Within PBE, a (001)-oriented film of Mg$_2$Zn (thickness ≈ 10 Å, indexed as {0001} in the underlying hexagonal cell, In substituted for the outermost Mg) is found to have a mean nearest-neighbour (NN) spacing of 2.871 angstrom, a thickness between the outermost atoms of 8.048 angstrom and a minimum distance d$_{min}$ from a substitution site to any atom in the rest of the slab of 2.932 angstrom.
Within PBE, cobalt (001) (space group #227) (film thickness 4.3 Å) is found to have a mean nearest-neighbour (NN) spacing of 2.288 angstrom, a slab thickness between the outermost nuclei of 3.231 angstrom and a smallest interatomic separation of 2.205 angstrom.
The (110) surface of rutile GeO2 (space group P42/mnm) (9.4 Å film) was studied in PBEsol, where its mean nearest-neighbour (NN) spacing equals 1.851 angstrom, its slab thickness between the outermost nuclei equals 8.720 angstrom and its smallest interatomic separation equals 1.804 angstrom.
Within PBE+D3(BJ), a free-standing 2D crystal of 2H-tantalum disulfide (1-layer) is found to have a mean nearest-neighbour (NN) spacing of 2.472 angstrom, a thickness between the outermost atoms of 3.136 angstrom and a lattice parameter a of 3.311 angstrom.
Within PBEsol, NbVN$_2$ (11$\bar{2}$0) (space group #187) (film thickness 4.3 Å) is found to have a mean nearest-neighbour (NN) spacing of 1.932 angstrom, a slab thickness between the outermost nuclei of 2.814 angstrom and a smallest interatomic separation of 1.884 angstrom.
The (001) surface of rock-salt SiC (space group Fm-3m) (16.2 Å film) was studied in PBE, where its mean nearest-neighbour (NN) spacing equals 2.015 angstrom, its slab thickness between the outermost nuclei equals 14.28 angstrom and its smallest interatomic separation equals 2.003 angstrom.
CoCuAl$_2$ (010) (space group #65) (film thickness 9.8 Å) was studied in LDA, where its mean nearest-neighbour (NN) spacing equals 2.376 angstrom, its slab thickness between the outermost nuclei equals 8.495 angstrom and its smallest interatomic separation equals 2.325 angstrom.
Within PBE, rock-salt titanium carbide (001) (space group #225) (film thickness 6.5 Å) is found to have a mean nearest-neighbour (NN) spacing of 2.128 angstrom, a slab thickness between the outermost nuclei of 4.376 angstrom and a smallest interatomic separation of 2.088 angstrom.